* gaseous InH2Br, name: bromodihydridoindium: binary-encounter-Bethe (BEB) theory on G0W0 levels//ωB97X-D3(BJ) (remark: not checked against measurements) electron energy at the peak of the ionization cross section 64 eV
* gaseous SbO(OH), name: hydroxooxoantimony: binary-encounter-Bethe (BEB) theory on G0W0 levels//ωB97X-D3(BJ) (remark: not checked against measurements) electron energy at the peak of the ionization cross section 78 eV
* gaseous GeH, name: germylidyne radical: binary-encounter-Bethe (BEB) theory on G0W0 levels//ωB97X-D3(BJ) (remark: not checked against measurements) electron energy at the peak of the ionization cross section 46 eV
* gaseous SiCl(NH2)3, name: triaminochlorosilane: binary-encounter-Bethe (BEB) theory on G0W0 levels//ωB97X-D3(BJ) (remark: not checked against measurements) electron energy at the peak of the ionization cross section 73 eV